{"compound": "ordered Sc₂Se₀.₅S₂.₅", "space_group": "Pm", "method": "GGA-PBEsol", "formation energy [eV per atom]": -1.9}
{"compound": "NaCuC₂", "space_group": "P4/mmm", "method": "PET-MAD-S 1.6 (machine-learned potential)", "formation energy [eV per atom]": 0.2}